crystal & symmetry & case & theory & result \\
\hline
GaMnRh2 & #225 & (111) slab, terminated by half a plane of Rh over Ga & r2SCAN meta-GGA & workfunction 4.6 eV \\
Zn4Cu2Sr9O14 & #12 & Cu vacancy defect, at the chemical potential limit most favorable to the defect & r2SCAN with HSE06 band edges & formation energy ΔEf with the Fermi level at the center of the bandgap 1.24 eV \\
monoclinic MoY2O6 & - & - & r2SCAN meta-GGA & calculated min. direct gap 2.40 eV \\
bismuth disulfide (BiS2) & #12 & Cl substitutional on S, 4i site at (0.16, 0, 0.84), under the growth conditions most favorable for the defect & r2SCAN+rVV10 with HSE06 band edges & energy of formation for net charge +1 with the electron chemical potential at the VBM -0.34 eV; energy of formation for net charge 0 with the electron chemical potential at the VBM 1.29 eV; energy of formation for net charge -1 with the electron chemical potential at the VBM 2.18 eV \\
Ru2CrGe & Fm-3m & Cr and Ge on each other's sites, charge: 0 & r2SCAN meta-GGA & defect formation energy E_form of a closely spaced antisite pair 1.79 eV \\
barium cobalt niobate (Ba3CoNb2O9) & #164 & (0001) slab, terminated by half a plane of Co over BaO3 & r2SCAN+U & calculated surface electronic gap 2.27 eV \\
BaKAsO4 & #62 & (001) slab, terminated by Ba over 2 O & r2SCAN meta-GGA & Δz of surface Ba (positive away from the slab center) -0.22 Å \\
Zn4Au3AgBa2 & #115 & (001) slab, terminated by half a plane of Ba over Zn and, on the other side, terminated by half a plane of Ba over Au & r2SCAN meta-GGA & mean E_surf 0.76 J m-2; mean surface stress (fxx + fyy)/2 (tension positive) 0.4 N/m \\
TixCe1−xO2 (x = 0.975) & #61 & random substitutional alloy & r2SCAN meta-GGA & E_mix 12.8 meV per atom; solid-solution interaction parameter W 1.571 eV per shared site; density 4.19 g/cc; departure of the cell volume from Vegard's law (positive if larger) 0.5 % \\
monoclinic InPO4·2H2O & - & (11-1) slab, terminated by half a plane of H over H (out of O2H), 2 O (out of O2H), half a plane of H and 3 O, from the bulk band edges & r2SCAN meta-GGA & E_vac − E_VBM 7.9 eV \\
ZnMgSrGe2 & #119 & (103) slab, terminated by Zn over Ge & r2SCAN meta-GGA & workfunction 3.8 eV \\
monoclinic hafnium oxide & - & Al-Sn pair (Al_Hf–Sn_Hf) & HSE06 hybrid DFT & M_tot (q = 0) 1 Bohr magnetons; M_tot (q = -1) 0 Bohr magnetons; M_tot (q = -3) 0 Bohr magnetons \\